formula	space group	case	functional	remark	formation enthalpy [eV]
ordered W₀.₅Mo₀.₅SeTe	P6̄m2	neutral antisite Te on the W sublattice, supercell size: 24 atoms, reference: pure elements	PET-OMat-S (machine-learned potential)	doubtful: it includes the strain energy of another functional's geometry	4.19
ordered HfSn₀.₅Si₀.₅O₄	I4̄m2	neutral antisite Hf on the Sn sublattice, supercell size: 48 atoms, reference: pure elements	revTPSS	doubtful: it includes the strain energy of another functional's geometry	-4.93